Computed values

## RuCo [P6$_{3}$/mmc]
r2SCAN meta-GGA results
site magnetic moment (max.): 1.96 μB
magnetic polarization J: 0.00 T
magnitude of the spin polarisation of the Fermi-level density of states: 0.00 %
ferromagnetic stabilization energy relative to the lowest competing magnetic order: -12 meV per magnetic atom

## FeMnO$_{3}$ [Ibca]
r2SCAN+U results
remark: the magnetic order is undecided
site magnetic moment (max.): 3.98 μB
magnetic polarization J: 0.00 T
ferromagnetic stabilization energy relative to the lowest competing magnetic order: -71 meV per magnetic atom

## Be$_{5}$Mn$_{2}$Nb$_{4}$Si [Amm2]
r2SCAN meta-GGA results
site magnetic moment (max.): 3.06 μB
magnetic polarization J: 0.00 T
magnitude of the spin polarisation of the Fermi-level density of states: 0.00 %
ferromagnetic stabilization energy relative to the lowest competing magnetic order: -79 meV per magnetic atom

## NiTeO4 [P21/c]
HSE06 hybrid DFT results
site magnetic moment (max.): 1.72 μB
magnetic polarization J: 0.00 T
ferromagnetic stabilization energy relative to the lowest competing magnetic order: -13 meV per magnetic atom